First-principles data

rev-vdW-DF2 predicts that HfNF3 adsorbed on Hf/N-terminated HfN(100) has a nearest surface N distance from adsorbate Hf of 2.10 angstrom, a shortest Hf(adsorbate)–Hf(surface) bond length of 3.00 angstrom, a nearest surface Hf distance from adsorbate F of 2.12 angstrom, a nearest surface Hf distance from adsorbate N of 1.97 angstrom, a longest Hf-F bond length in the adsorbate of 2.26 angstrom and a Hf–N bond length in the adsorbate of 1.90 angstrom.